| formula | case | theory | remark | result |
|---|---|---|---|---|
| gas-phase reaction Br2 → 2 Br | - | RPBE//PBE0-D3(BJ) | not checked against measurements | ΔH_298K of reaction 184.7 kJ mol⁻¹ |
| ScBr3 + HCl → ScBr2Cl + HBr (gas-phase protonolysis) | - | PW6B95-D3(BJ)//ωB97X-D3(BJ) | the same calculation in ωB97M-V missed its lab check on transition metals' reaction enthalpies | 298 K reaction enthalpy 1.1 kJ mol⁻¹ |
| gas-phase reaction SiMe2(OMe)2 + HF → SiMe2F(OMe) + MeOH | - | CCSD(T)//PBE0-D3(BJ) | not checked against measurements | ΔH_298K for the reaction -40.3 kJ mol⁻¹ |
| gas-phase reaction MoCp(CO)2(NO) → MoCp(CO)2 + NO | - | ωB97M-V//PBE0-D3(BJ) in PySCF | not checked against measurements; unsure, as CCSD(T) disagrees; a ground state's spin is unsure | ΔH_298K of reaction 308.0 kJ mol⁻¹ |
| the gas-phase protolysis SiH2I2 + CH3OH → SiHI2OCH3 + H2 | - | r²SCAN-D4//ωB97X-D3(BJ) | - | 298 K reaction enthalpy -106.3 kJ mol⁻¹ |
| the gas-phase abstraction GeH4 + OH → GeH3 + H2O | - | PW6B95-D3(BJ)//ωB97X-D3(BJ) | - | 298 K reaction enthalpy -131.5 kJ mol⁻¹ |
| the gas-phase reaction RuF5 + H2 → RuHF4 + HF | - | r²SCAN-D4//PBE0-D3(BJ) | not checked against measurements | ΔH_298K for the reaction -58.2 kJ mol⁻¹ |
| gas-phase ligand-exchange reaction In(CH3)3 + SiH2I2 → In(CH3)2I + SiH2ICH3 | - | PW6B95-D3(BJ)//ωB97X-D3(BJ) | not checked against measurements | 298 K reaction enthalpy -114.6 kJ mol⁻¹ |
| gas-phase reaction SiMe2Cl2 + HF → SiMeFCl2 + CH4 | - | CCSD(T)//PBE0-D3(BJ) | - | ΔH_298K for the reaction -135.5 kJ mol⁻¹ |
| the gas-phase reaction W(OEt)6 + NH3 → W(NH2)(OEt)5 + EtOH | - | PBE0-D3(BJ) | not checked against measurements | ΔH_298K for the reaction 46.7 kJ mol⁻¹; reaction entropy change at 298 K, 1 bar 35 J/(mol K) |
| gas-phase reaction WOI3 → WI3 + O | - | r²SCAN+rVV10//PBE0-D3(BJ) | not checked against measurements | ΔH_298K of reaction 702.4 kJ mol⁻¹ |
| gas-phase ligand-exchange reaction VOCl3 + Zn(C2H5)2 → VO(C2H5)Cl2 + Zn(C2H5)Cl | - | PBE0-D3(BJ)//ωB97X-D3(BJ) | not checked against measurements | 298 K reaction enthalpy -58.8 kJ mol⁻¹ |
| gas-phase insertion Co(tmeda)Cl2 + SiCl2 → Co(SiCl3)(tmeda)Cl | tmeda: tetramethylethylenediamine | PBE0-D3(BJ)//ωB97X-D3(BJ) | the same calculation in ωB97M-V missed its lab check on transition metals' reaction enthalpies | 298 K reaction enthalpy -147.4 kJ mol⁻¹ |
| gas-phase abstraction Ir(EtCp)(cod) + H → Ir(cyclo[C(CH2CH2)CHCHCHCH])(cod) + H2 | cod: 1,5-cyclooctadiene | PW6B95-D3(BJ)//ωB97X-D3(BJ) | the same calculation in ωB97M-V missed its lab check on transition metals' reaction enthalpies | 298 K reaction enthalpy -10.4 kJ mol⁻¹ |
| Al(CH3)2Cl + CH3OH → Al(CH3O)(CH3)Cl + CH4 (gas-phase protonolysis) | - | r²SCAN-D4//ωB97X-D3(BJ) | - | 298 K reaction enthalpy -143.8 kJ mol⁻¹ |
| the gas-phase oxidative addition Ru(PhEt) + NH3 → RuH(PhEt)(NH2) | PhEt: ethylbenzene | r²SCAN-D4//ωB97X-D3(BJ) (ωB97X-V for some structures) | the same calculation in ωB97M-V missed its lab check on transition metals' reaction enthalpies | 298 K reaction enthalpy -197.9 kJ mol⁻¹ |
| GeH4 + Si2H6 → GeH3SiH3 + SiH4 (silylation, gas phase) | - | PBE0-D3(BJ)//ωB97X-D3(BJ) | not checked against measurements | 298 K reaction enthalpy -11.4 kJ mol⁻¹ |
| formation of Nb(SiH2Cl)(CH3)3Cl from Nb(CH3)3Cl2 and SiH2 via gas-phase insertion | - | CCSD(T)//ωB97X-D3(BJ) | the same calculation in ωB97M-V missed its lab check on transition metals' reaction enthalpies; the bond is only partly broken in the product | 298 K reaction enthalpy -169.2 kJ mol⁻¹ |
| the gas-phase reaction Al(EtCp)(CH3)2 → Al(EtCp) + C2H6 | - | r²SCAN+rVV10//PBE0-D3(BJ) | not checked against measurements | ΔH_298K of reaction 69.2 kJ mol⁻¹ |
| the gas-phase reaction SiH2(NEt2)2 + H2O → SiH2(NEt2)(OH) + HNEt2 | - | CCSD(T)//PBE0-D3(BJ) | not checked against measurements | ΔH_298K for the reaction -39.4 kJ mol⁻¹ |
| gas-phase reaction TiCl3(NHtBu) → TiCl3(NH2) + Me2C=CH2 | - | PBE0-D3(BJ) | not checked against measurements | ΔH_298K for the reaction 89.8 kJ mol⁻¹; reaction entropy change at 298 K, 1 bar 193 J/(mol K) |
| gas-phase reaction MoBr4 + SiH4 → MoHBr3 + SiH3Br | - | CCSD(T)//PBE0-D3(BJ) | not checked against measurements | ΔH_298K for the reaction 33.7 kJ mol⁻¹ |
| gas-phase reaction TiCp2Me2 + H2 → TiCp2HMe + CH4 | - | PBE0-D3(BJ) | not checked against measurements | ΔH_298K for the reaction -49.8 kJ mol⁻¹; reaction entropy change at 298 K, 1 bar 34 J/(mol K) |
| gas-phase abstraction Rh(Me-amd)(CO)2 + H → Rh(CH3NC(CH2)NCH3)(CO)2 + H2 | Me-amd: N,N'-dimethylacetamidinate | r²SCAN-D4//ωB97X-D3(BJ) | the same calculation in ωB97M-V missed its lab check on transition metals' reaction enthalpies | 298 K reaction enthalpy -51.0 kJ mol⁻¹ |